ZrNbGe (I4/mmm) by r²SCAN → r2SCAN logarithmically averaged phonon energy ħω_log 19.0 meV, r2SCAN London penetration depth λ_L in the clean limit 51 nm, ξ_clean (r²SCAN) 5224 nm, electron–phonon coupling constant times mean square phonon energy in r2SCAN 173 meV²
CuAl3 (P4/mmm) by r²SCAN → r2SCAN logarithmically averaged phonon energy ħω_log 23.4 meV, electron–phonon coupling constant times mean square phonon energy in r2SCAN 262 meV²